{"compound": "ScAlN2", "space_group": "Pm", "system": "neutral aluminum vacancy (site 3 of 4), 32-atom simulation cell", "method": "DFT (PBEsol)", "remark": "doubtful: the cell, or its vacuum, may be too small for this result", "net spin moment of the cell [μB]": 1, "largest spin moment on one atom [μB]": 0.226}
{"compound": "K8Na3Tl13", "space_group": "R-3m", "method": "DFT (PBEsol)", "density of states within about 0.4 eV of the Fermi level [states/eV per atom]": 0.462, "shear modulus (Hill average) [GPa]": 8.92, "Young's modulus (Hill average) [GPa]": 22.45, "elastic constant C11 [GPa]": 25.57, "elastic constant C12 [GPa]": 9.58, "elastic constant C13 [GPa]": 9.85}
{"compound": "Hf3Zr2C2N3", "space_group": "I4mm", "system": "(110) face, 9.1 Å thick", "method": "DFT (r2SCAN)", "surface energy [J/m²]": 1.6}
{"compound": "RbBaBr3", "space_group": "Pmmn", "system": "strontium-on-rubidium substitution, site fraction 1/6", "method": "hybrid DFT (HSE06)", "lattice constant a [Å]": 4.970, "lattice constant b [Å]": 8.006, "lattice constant c [Å]": 10.10, "mean distance from the doped site to its 2 nearest neighbours [Å]": 3.047, "change in volume per atom [%]": -2.687}
{"compound": "Al2GeSe", "space_group": "I-42d", "system": "(110) face, 8.1 Å thick", "method": "PET-OMAD-S+D3(BJ) (machine-learned potential)", "surface energy [J/m²]": 0.9}
{"compound": "ThCr2Si2-type SrCo2Si2", "space_group": "I4/mmm", "system": "neutral Si vacancy, 25-atom cell", "method": "DFT (r2SCAN)", "density of states within about 0.4 eV of the Fermi level [states/eV per atom]": 0.521}
{"compound": "Cu4HfZrSe6", "space_group": "Pm", "method": "r2SCAN+D3(BJ)", "mean distance from Hf to its 10 nearest neighbours [Å]": 2.783, "mean distance from Zr to its 10 nearest neighbours [Å]": 2.803}
{"compound": "Sc6IrCo5", "space_group": "C2/m", "method": "DFT (PBEsol)", "remark": "doubtful", "largest spin moment on one atom [μB]": 0.183}
{"compound": "Hf3ZrC2Sn2", "space_group": "P3m1", "system": "(11-20) surface, 6.6 Å film", "method": "hybrid DFT (HSE06)", "density of states within about 0.2 eV of the Fermi level [states/eV per atom]": 0.399}
{"compound": "BaAg6P2", "space_group": "P4/mmm", "method": "rev-vdW-DF2", "density of states within about 0.4 eV of the Fermi level [states/eV per atom]": 0.268}
{"compound": "Rb2AuCl", "space_group": "R-3m", "system": "(10-10) face, 6.8 Å thick", "method": "DFT (r2SCAN)", "electron affinity [eV]": 2.9}
{"compound": "AuAgIn4", "space_group": "P4/mmm", "method": "DFT (PBEsol)", "density of states within about 0.4 eV of the Fermi level [states/eV per atom]": 0.337}
{"compound": "PdAu2Sn2", "space_group": "C2/c", "system": "(001) face, 9.8 Å thick", "method": "rev-vdW-DF2", "remark": "doubtful: it includes the strain energy of another functional's geometry", "surface energy [J/m²]": 0.9}
{"compound": "Fe2Al", "space_group": "I41/amd", "system": "(001) face, 5.6 Å thick", "method": "DFT (r2SCAN)", "surface energy [J/m²]": 1.8}
{"compound": "LiCuAl2Se4", "space_group": "I-42m", "system": "neutral copper vacancy, 32-atom supercell, referenced to the pure elements", "method": "DFT (r2SCAN)", "formation energy [eV]": 0.8}
{"compound": "Na2TlNbO4", "space_group": "I-42m", "system": "(100) face, 8.8 Å thick", "method": "DFT (r2SCAN)", "ionization energy [eV]": 6.3}